Calculated properties

ordered Mg0.5Zn0.5O (P3m1) by PBE -> mean electron mass 0.25 m_e